| crystal | space group | system | functional | result |
|---|---|---|---|---|
| Sr₂Ir₃O₈ | #12 | - | r²SCAN | net magnetic moment μ 0.00 Bohr magnetons per atom |
| ScRhTe | F-43m | (210) surface | r²SCAN | surface formation energy 1.21 J/m^2 |
| SbSiSe₃ | #148 | - | r2SCAN+rVV10 | net magnetic moment μ 0.00 Bohr magnetons per atom |
| scheelite SrWO4 | I41/a | - | HSE06 | net magnetic moment μ 0.00 Bohr magnetons per atom |
| AgIn₃Sb₂Te₂ | #115 | - | r2SCAN+rVV10 | mass density 5.79 g/cm^3; formation energy ΔEcp relative to the most competing phases 12 meV atom⁻¹; E_coh 2.97 eV atom⁻¹ |
| K₂HgSiTe₄ | #121 | - | HSE06 | theoretical minimum vertical gap between the valence and conduction bands 1.48 eV |
| double perovskite Ca₂ScSbO₆ | - | (111̄) surface | r²SCAN | surface formation energy 1.42 J/m^2 |
| FeAl₆ | #63 | - | r²SCAN | resistivity ρ at 300 K 40.9 uOhm cm |
| Mn₂Pd₃ | #139 | - | r²SCAN | volume per atom 14.8 A^3/atom |
| Cd3AsI3 | Pnma | - | r2SCAN+rVV10 | G 8.9 GPa; Young's modulus 24 GPa |
| Nb₄FeP | #124 | (100) surface | r²SCAN | electron work function 4.12 eV |
| Nb5Ge3H | I4/mcm | no spin | r²SCAN | formation energy from the elements -0.54 eV atom⁻¹ |
| ZnMn11O16 | C222 | - | PBEsol+DMFT at 600 K, paramagnetic | maximum instantaneous local moment along a single axis (DMFT) 4.83 μ_B; max. long-lived local moment mz (DMFT, PM phase) 4.81 μ_B; DMFT band gap in the paramagnetic phase 2.28 eV |
| SrCu₂Ga | #166 | - | r²SCAN | G 28 GPa; Young's modulus 73 GPa |
| SrAg₉Al₂ | #141 | - | r²SCAN | formation energy from the elements -0.12 eV atom⁻¹ |
| Cu₃Mn₃S₈ | #166 | - | r²SCAN | volume per atom 16.9 A^3/atom |